First-principles data

## La-for-Si substitution in the near-interface region of SiO₂ on polar-oriented 4H-SiC, 3.0 Å into the amorphous SiO2 from interface 2, the C face, (000-1), of 4H-SiC against SiO2, at a site bonded to 1 C + 3 O
HISS results
remark: one site in one model; includes a wider rearrangement of the stack; not converged with the cell's size; the same calculation in HSE06 missed its lab check
position of the +1/-1 charge transition level relative to the valence-band maximum of 4H-SiC: 2.36 eV